{"formula": "cubic platinum ditelluride (PtTe2)", "sg": "Pa-3", "case": "neutral tellurium vacancy (V_{Te}), 24-atom cell", "xc": "revTPSS", "theoretical gap between the highest occupied and lowest unoccupied levels [eV]": 0.000}
{"formula": "MgYAg6", "sg": "C2/m", "case": "Ta substituting for Y, 1 in 4", "xc": "hybrid DFT (HSE06)", "substitution energy [eV]": 2.81}
{"formula": "tetragonal Y6Cu4AgAu", "sg": "I4/mmm", "xc": "hybrid DFT (HSE06)", "theoretical E_g [eV]": 0.00}
{"formula": "trigonal InAlBP3", "sg": "P3m1", "case": "germanium-for-phosphorus substitution (Ge_{P}) (next to 1 B), 1 in 27", "xc": "DFT (r2SCAN)", "substitution energy [eV]": 2.34}
{"formula": "monoclinic FePtNi", "sg": "C2", "case": "(100) facet, 8.5 Å film", "xc": "DFT (r2SCAN)", "average distance from each atom to its closest neighbor [Å]": 2.532, "separation of the film's two opposite outermost atomic planes [Å]": 6.461, "minimum distance between any two atoms [Å]": 2.494}
{"formula": "monoclinic Ca6Si2O", "sg": "P21/c", "case": "hafnium-for-calcium substitution (Hf_{Ca}) (site 1 of 3), 1 in 24", "xc": "DFT (r2SCAN)", "total spin moment per cell [μ_B]": 2}
{"formula": "hexagonal HfNiGa", "sg": "P-62m", "case": "lithium-for-gallium substitution (Li_{Ga}), 1 in 9", "xc": "r2SCAN+SOC", "remark": "doubtful: it includes the strain energy of another functional's geometry", "substitution energy [eV]": 1.65}
{"formula": "tetragonal MgCo5Ga4", "sg": "P4/mmm", "case": "(110) facet, 8.1 Å film", "xc": "DFT (r2SCAN)", "remark": "doubtful", "surface energy σ [J/m2]": 1.45}